- Mo(110) (clean) vs. a-HfO2 (6.7 OH nm⁻²), initial uptake of MoO2Br2 with no inhibitor, at 10 Pa precursor: transition-state theory on rev-vdW-DF2//r²SCAN+rVV10 (no better than guessing on published processes) (remark: this method missed its lab check on sticking probabilities; first steps on ideal surfaces, not a film's selectivity; one patch of a glass that a learned potential made; the limits are for a further step that takes 1 s or no time; this approach missed its lab check on selectivity; uptake on Mo(110) may be too high) lower limit of log_10[R_uptake(Mo(110))/R_uptake(HfO2)] at 550 °C 0.0, upper limit of the log10 uptake-rate ratio Mo(110)/HfO2 at 550 °C 1.1